ωB97M-V//r2SCAN+rVV10 predicts that Ti(OiPr)4 adsorbed on bare rutile TiO2(110) (coverage 0.65 per nm², intact) (remark: not checked against measurements; depends on the slab's thickness; at best metastable, as a reacted form is lower in r2SCAN+rVV10) has an energy of adsorption, negative when adsorption is favorable of -2.83 eV.